Relaxed structures from a DFT study of the aqueous cleavage of the Si-Si bond of Si(SiH3)(OH)2-SiH3 (a cluster model of silicon) by water; no further explicit waters

They can include metastable forms and fragments. Learned potentials proposed many of the starting structures.

The reactants' complex (10 H, 3 O and 3 Si atoms, singlet), relaxed in B3LYP-D4 in a continuum of water:
16
pbc="F F F"
O 0.387 0.225 1.466
Si 0.298 0.528 -0.156
O 1.802 0.497 -0.879
Si -0.658 2.671 -0.341
Si -0.886 -1.173 -1.273
O 0.737 -2.361 2.179
H 0.53 -0.716 1.75
H 2.445 1.183 -0.64
H -0.777 3.063 -1.772
H -2.016 2.694 0.264
H 0.184 3.685 0.352
H -1.052 -0.841 -2.714
H -0.168 -2.472 -1.171
H -2.237 -1.336 -0.673
H -0.047 -2.882 1.94
H 1.458 -2.764 1.669

The products' complex (10 H, 3 O and 3 Si atoms, singlet), relaxed in B3LYP-D4 in a continuum of water:
16
pbc="F F F"
O 1.192 -1.274 -1.316
Si -0.375 -0.784 -1.167
O -1.075 -1.674 -2.367
Si -0.666 1.524 -1.432
Si 1.04 0.36 2.592
O -0.999 -1.138 0.315
H 1.841 -0.927 -0.686
H -2.031 -1.591 -2.504
H -0.234 1.931 -2.794
H 0.143 2.269 -0.433
H -2.097 1.89 -1.257
H -0.174 1.186 2.392
H 1.78 0.236 1.313
H 1.92 1.018 3.591
H 0.665 -0.986 3.087
H -0.929 -2.04 0.666
